Computed values

Pb$_{2}$Ni$_{3}$La$_{2}$ [R$\bar{3}$m] / r2SCAN / theoretical energy band gap: 0.00 eV
beta-tin Ge [I4$_{1}$/amd] / PBEsol / magnetic moment: 0.00 μB per atom
RbOH·3H$_{2}$O [Amm2] / r²SCAN+rVV10 / E$_{form}$: -1.17 eV atom⁻¹
CsPt2S3 [R-3m] / r²SCAN+rVV10 / magnetic moment: 0.00 μB per atom
CuCsTe [P6$_{3}$/mmc] / HSEsol / E$_{form}$: -0.73 eV atom⁻¹
YK$_{3}$Cl$_{6}$ [Fm$\bar{3}$m] / r²SCAN0 / magnetic moment: 0.00 μB per atom
MgFeP [P-62m] / r2SCAN / volumetric mass density: 4.35 g/cc / energy relative to competing phases: 159 meV/atom / cohesive energy (E$_{coh}$): 3.67 eV atom⁻¹
MoBr3 [C2/m] / HSE06 / theoretical energy band gap: 2.75 eV
TaTcTe4 [Pc] / r²SCAN with spin-orbit coupling / valley splitting at the valence band maximum (r2SCAN): 0.000 meV
VHfGe [P4/nmm] / r2SCAN / volumetric mass density: 10.20 g/cc / cohesive energy (E$_{coh}$): 5.66 eV atom⁻¹ / DOS at E$_{F}$: 0.359 per eV per atom
Ru$_{4}$CeB$_{4}$ [P4$_{2}$/nmc] / r2SCAN / magnetic moment: 0.00 μB per atom
AlCaF$_{5}$ [Pnma], gap: HSE06, wavelength: 589, thickness: 500 / an independent-particle absorption spectrum (r²SCAN, shifted to HSE06's gap) / theoretical optical absorption edge minus bandgap: 0.40 eV / spread in the absorption edge across light polarizations: 0.46 eV / linear absorption coefficient at a wavelength of 589 nm: 0.00 per μm / photovoltaic efficiency limit for an absorber thickness of 500 nm: 0.0 % / 589 nm refractive index: 1.39 / birefringence at 589 nm: 0.004
Ni$_{3}$La$_{2}$Ba$_{4}$O$_{10}$ [C2/m] / the learned potential PET-OMATPES, at its own relaxed structure and not DFT's / MLFF-relaxed volume: 15.66 Å3/atom / MLIP formation energy of the MLIP-relaxed structure: -2.456 eV atom⁻¹ / ΔE$_{hull}$ from MLFF-only structural relaxation: 147 meV/atom
H$_{2}$Cl$_{2}$O$_{5}$ [P1] / PBE+D3 / E$_{form}$: -0.26 eV atom⁻¹
Ir$_{2}$BiSbS$_{2}$ [P2$_{1}$] / r²SCAN+rVV10 / E$_{form}$: -0.47 eV atom⁻¹
Lu3Pd2Ga9 [Immm] / r2SCAN / magnetic moment: 0.00 μB per atom